Computed values

Q: What does r2SCAN give for hydrogen interstitial in low-density a-InGaZnO4 with a density of 5.24 g cm⁻³ (E_F = E_C, 32 sampled sites capable of trapping electrons) (remark: a learned potential made the glass)?
A: The fraction of sites with thermodynamically stable charge state +1 is 100 %.

Task: estimate the HSE06 (relaxed in HSE06) result for V_OH defect (one H inside an O vacancy) in a-In-Ga-Zn-O with In:Ga:Zn = 2:1:3 (E_F = E_C, 16 sampled sites capable of trapping electrons) (remark: a learned potential made the glass; not checked against measurements).
Answer: fraction of sites with thermodynamically stable charge state +1 100 %

Q: What does r2SCAN give for interstitial H in amorphous Ga-Zn oxide (Ga:Zn = 1:5) (28 sampled sites that can trap electrons, Fermi level at the conduction band minimum) (remark: a learned potential made the glass)?
A: The fraction of sites with thermodynamically stable charge state +1 is 100 %.

Task: estimate the HSE06 result for amorphous gallium zinc oxide (Ga:Zn = 1:2 in atomic ratio) with interstitial hydrogen (E_F = E_C, 28 sampled sites capable of trapping electrons) (remark: a learned potential made the glass).
Answer: fraction of sites with thermodynamically stable charge state +1 100 %

Q: What does DD-PBE0 give for amorphous indium zinc oxide (In:Zn = 2:1 in atomic ratio) with interstitial hydrogen (E_F = E_C, 32 sampled sites capable of trapping electrons) (remark: a learned potential made the glass)?
A: The fraction of sites with thermodynamically stable charge state +1 is 100 %.

Q: What does r2SCAN give for amorphous indium gallium oxide (In:Ga = 3:1 in atomic ratio) with interstitial hydrogen (E_F = E_C, 32 sampled sites capable of trapping electrons) (remark: a learned potential made the glass)?
A: The fraction of sites with thermodynamically stable charge state +1 is 100 %.

Task: estimate the HSE06 result for an O vacancy with one H inside, in amorphous GaZnO (cation ratio Ga:Zn = 1:1) (E_F = E_C, 24 sampled sites capable of trapping electrons) (remark: a learned potential made the glass; not checked against measurements).
Answer: fraction of sites with thermodynamically stable charge state +1 75 % and fraction of sites with thermodynamically stable charge state -1 25 %

Task: estimate the HISS result for an O vacancy holding one H in amorphous In-Zn oxide (In:Zn = 1:3) (21 sampled sites that can trap electrons, Fermi level at the conduction band minimum) (remark: a learned potential made the glass; not checked against measurements).
Answer: fraction of sites with thermodynamically stable charge state +1 100 %

Task: estimate the r2SCAN result for H interstitial in amorphous In-Ga-Zn-O (In:Ga:Zn = 4:2:3) (E_F = E_C, 24 sampled sites capable of trapping electrons) (remark: a learned potential made the glass).
Answer: fraction of sites with thermodynamically stable charge state +1 100 %

Task: estimate the HISS result for amorphous indium gallium oxide (In:Ga = 1:1 in atomic ratio) with interstitial hydrogen (E_F = E_C, 32 sampled sites capable of trapping electrons) (remark: a learned potential made the glass).
Answer: fraction of sites with thermodynamically stable charge state +1 97 % and fraction of sites with thermodynamically stable charge state -1 3 %

Q: What does r2SCAN give for an O vacancy with one H inside, in amorphous GaZnO (cation ratio Ga:Zn = 2:1) (E_F = E_C, 24 sampled sites capable of trapping electrons) (remark: a learned potential made the glass; not checked against measurements)?
A: The fraction of sites with thermodynamically stable charge state +1 is 100 %.

Task: estimate the DD-PBE0 result for V_OH defect (one H inside an O vacancy) in a-In-Ga-Zn-O with In:Ga:Zn = 3:2:1 (E_F = E_C, 23 sampled sites capable of trapping electrons) (remark: a learned potential made the glass; not checked against measurements).
Answer: fraction of sites with thermodynamically stable charge state +1 100 %